We ran DFT-r2SCAN on LaP4Ru4 (P4/mmm) and found that its states at the Fermi level is 0.44 per eV per atom.